DFT results

At the DFT (r2SCAN) level, the W_Si substitutional defect at the (113) twin boundary in C54-type TiSi2 (replacing Si at 0.5 Å from the GB plane, one solute per 0.72 nm² of boundary, axes chosen so that a < b < c) (remark: not checked against measurements) shows a segregation energy from a substitutional site in bulk TiSi2 (negative if bound) of -1.24 eV.